DFT-HSE06 predicts that Fr$_2$PI$_5$ (#107) has a density of 4.500 g/cm³, a mean distance to the nearest neighbour of 3.045 Å, a lattice constant a of 8.741 Å, a lattice constant c of 10.74 Å and a mean distance from I to its nearest neighbour of 2.736 Å.

DFT-r2SCAN gives Na$_2$BF$_5$ (#141) a density of 2.378 g/cm³, a mean distance to the nearest neighbour of 1.685 Å, a lattice constant a of 5.742 Å, a lattice constant c of 12.86 Å and a mean distance from Na to its 6 nearest neighbours of 2.305 Å.

DFT-r2SCAN predicts that B$_3$PAsSb (#156) has a density of 4.976 g/cm³, a mean distance to the nearest neighbour of 2.048 Å, a lattice constant a of 3.442 Å, a lattice constant c of 8.459 Å and a mean distance from the B site to its 4 nearest neighbours of 2.112 Å.

DFT-PBEsol predicts that Ac4N2Se2O (Cm) has a density of 7.355 g/cm³, a mean distance to the nearest neighbour of 2.569 Å, a lattice constant a of 14.38 Å, a lattice constant b of 4.178 Å, a lattice constant c of 9.973 Å and a β of the conventional cell of 123.2 °.